Calculated properties

Formula  Space group  Case  Method  Result
VTa2O6  C2/m, no. 12  -  r2SCAN+rVV10  magnetic moment per atom 0.3 μ_B/atom
Ag2Ba2AsSb  P-6m2, no. 187  (11-20) facet, t_film = 9.4 Å  LDA  electron affinity (EA) 3.3 eV
RbCsTe3  Cmc2_1, no. 36  -  HSE06  E_f -0.8 eV/atom
dolerophanite (Cu2SO5)  -  oxygen-site fluorine (F_O) (site 3 of 4), 1 of 20 replaced  SevenNet-l3i5 (machine-learned potential)  ΔE_sub -0.6 eV